DFT results

- half-Heusler TiPtGe [F-43m]: PBEsol calculated energy gap 0.89 eV